Simulation summary

Q: What does PBEsol on HSE06 bands + SOC give for C4Si3Zr [No. 38]?
A: The direction-averaged μe at 300 K is 540.4 cm2/V·s and the one-third of the trace of the hole mobility tensor at 300 K is 31.39 cm2/V·s.

Task: estimate the DFT (PBEsol) result for Br4Cs3Li [No. 221] (remark: doubtful: the cell and its end members may not have kept one structure).
Answer: ΔH_mix relative to LiBr (Fm-3m) and CsBr (Fm-3m) 154.2 meV atom⁻¹

Q: What does DFT (PBEsol) give for Be3Fe [No. 123] (under uniaxial strain of -0.8% in the [110] direction) (remark: not the ground state)?
A: The strain averaged over the two transverse directions is 0.157 %.

Q: What does DFT (PBEsol) give for GeNi4Y [No. 65]?
A: The ΘD (elastic) is 422.4 K.